Calculations on the etch step (*Ge)(*GeH)2Ge(CH3) + HCl(g) → (*Ge)(*GeH)GeCl(CH3) + *GeH2 (HCl breaking the Ge-Ge chain bond) on H-terminated Ge(110) (one H per surface Ge atom) (lateral cell size: 1.36 nm²) with r2SCAN+rVV10 yield a length of the new Ge-Cl bond in the product of 2.31 Å and a length of the new Ge-H bond in the product of 1.62 Å.